1. CsGeSbCl₆ in P312, in the CsGeSbBr₆ lattice: GGA-PBEsol lowest Γ-point phonon frequency excluding acoustic modes (imaginary reported as negative) -113.6 cm^-1, ⟨ε_∞⟩ 3.086, static refractive index n(0) averaged over directions 1.757, signed birefringence (n_ε − n_ω) -0.270
2. Cs₂KCo₃Se₆ in C2/m, (100) in-plane biaxial strain of -1.2%: HSE06 hybrid DFT volume per atom 22.6 A^3/atom
3. PdNiP in P-62m: TPSS electronic DOS in a window of about ±0.4 eV centered on the Fermi energy 0.542 states/eV per atom
4. Zn₂Ge₂P₃Sb in C2: r2SCAN meta-GGA volume per atom 21.8 A^3/atom
5. Zr₂SnPtSe₈ in P3m1, (0001) in-plane biaxial strain of +2%: r²SCAN+D3(BJ) ε_zz (z normal to the (0001) plane) -1.713 %
6. CsRbGeBr₄ in I4mm, (110) in-plane biaxial strain of -2%: GGA-PBEsol strain-induced change in total energy 2.855 meV per atom, average in-plane stress (tensile positive) -0.646 GPa
7. Ti₃MnFe₂ in P4/mmm, external pressure of 2 GPa: r2SCAN meta-GGA volume per atom 12.8 A^3/atom
8. PtPdTe₄ in P3̄m1: GGA-PBEsol lowest Γ-point phonon frequency excluding acoustic modes (imaginary reported as negative) 41.33 cm^-1, basal-plane resistivity due to electron-phonon scattering at 300 K 17.59 uOhm cm, ρ_ph(300 K) along c 21.50 uOhm cm, λ_e-ph 0.456, conduction-electron mean free path at 300 K 8.216 nm